Q: What does r2SCAN give for intermetallic La₂Rh₄Ga₃Al in P4̄m2, No. 115?
A: The volume-normalised absorption cross-section of a small spherical particle in water over 400–700 nm is 16 μm²/μm³ and the volume-normalised absorption cross-section of a small spherical particle in water over 700–1350 nm is 5.4 μm²/μm³.

Q: What does r2SCAN give for copper telluride (CuTe) in C2/m, No. 12?
A: The volume-normalised absorption cross-section of a small spherical particle in water over 400–700 nm is 23 μm²/μm³ and the volume-normalised absorption cross-section of a small spherical particle in water over 700–1350 nm is 11 μm²/μm³.

Task: estimate the r2SCAN result for intermetallic ScPtZn₂ in Fm3̄m, No. 225.
Answer: volume-normalised absorption cross-section of a small spherical particle in water over 400–700 nm 20 μm²/μm³ and volume-normalised absorption cross-section of a small spherical particle in water over 700–1350 nm 8.5 μm²/μm³

Task: estimate the r2SCAN result for lanthanum platinum indium silicide (LaPt₂InSi) in P4/nmm, No. 129.
Answer: volume-normalised absorption cross-section of a small spherical particle in water over 400–700 nm 22 μm²/μm³ and volume-normalised absorption cross-section of a small spherical particle in water over 700–1350 nm 8.2 μm²/μm³

Task: estimate the r2SCAN result for intermetallic Ta₆NiAu in Pm3̄, No. 200.
Answer: volume-normalised absorption cross-section of a small spherical particle in water over 400–700 nm 11 μm²/μm³ and volume-normalised absorption cross-section of a small spherical particle in water over 700–1350 nm 3.3 μm²/μm³

Task: estimate the r2SCAN result for intermetallic Y₂Pt₄InAl in P3̄m1, No. 164.
Answer: volume-normalised absorption cross-section of a small spherical particle in water over 400–700 nm 22 μm²/μm³ and volume-normalised absorption cross-section of a small spherical particle in water over 700–1350 nm 5.4 μm²/μm³

Q: What does r2SCAN give for intermetallic HfNiGa₂ in Cmcm, No. 63?
A: The volume-normalised absorption cross-section of a small spherical particle in water over 400–700 nm is 13 μm²/μm³ and the volume-normalised absorption cross-section of a small spherical particle in water over 700–1350 nm is 4.1 μm²/μm³.

Q: What does r2SCAN give for intermetallic Ag₄GaAl₇ in P3̄m1, No. 164?
A: The volume-normalised absorption cross-section of a small spherical particle in water over 400–700 nm is 7.5 μm²/μm³ and the volume-normalised absorption cross-section of a small spherical particle in water over 700–1350 nm is 1.6 μm²/μm³.

Task: estimate the r2SCAN result for Mg2Ag6Al in P42/mnm.
Answer: volume-normalised absorption cross-section of a small spherical particle in water over 400–700 nm 19 μm²/μm³ and volume-normalised absorption cross-section of a small spherical particle in water over 700–1350 nm 2.1 μm²/μm³

Task: estimate the r2SCAN result for LaAg7Al5 in Imm2.
Answer: volume-normalised absorption cross-section of a small spherical particle in water over 400–700 nm 16 μm²/μm³ and volume-normalised absorption cross-section of a small spherical particle in water over 700–1350 nm 3.7 μm²/μm³

Task: estimate the r2SCAN result for CaY3Pt2 in Pmc21.
Answer: volume-normalised absorption cross-section of a small spherical particle in water over 400–700 nm 24 μm²/μm³ and volume-normalised absorption cross-section of a small spherical particle in water over 700–1350 nm 7.2 μm²/μm³

Q: What does r2SCAN+rVV10 give for La2AgSe in Cmcm?
A: The volume-normalised absorption cross-section of a small spherical particle in water over 400–700 nm is 32 μm²/μm³ and the volume-normalised absorption cross-section of a small spherical particle in water over 700–1350 nm is 9.2 μm²/μm³.

Task: estimate the r2SCAN result for intermetallic YCuIn in P6̄2m, No. 189.
Answer: volume-normalised absorption cross-section of a small spherical particle in water over 400–700 nm 16 μm²/μm³ and volume-normalised absorption cross-section of a small spherical particle in water over 700–1350 nm 5.0 μm²/μm³

Task: estimate the r2SCAN result for intermetallic YZn₃ in Cmcm, No. 63.
Answer: volume-normalised absorption cross-section of a small spherical particle in water over 400–700 nm 22 μm²/μm³ and volume-normalised absorption cross-section of a small spherical particle in water over 700–1350 nm 4.2 μm²/μm³

Task: estimate the r2SCAN result for chromium iridium nitride (Cr₃IrN) in Pm3̄m, No. 221.
Answer: volume-normalised absorption cross-section of a small spherical particle in water over 400–700 nm 11 μm²/μm³ and volume-normalised absorption cross-section of a small spherical particle in water over 700–1350 nm 4.5 μm²/μm³

Q: What does r2SCAN give for intermetallic Zr₂Ti₅Co₂Rh in P4/mbm, No. 127?
A: The volume-normalised absorption cross-section of a small spherical particle in water over 400–700 nm is 12 μm²/μm³ and the volume-normalised absorption cross-section of a small spherical particle in water over 700–1350 nm is 4.1 μm²/μm³.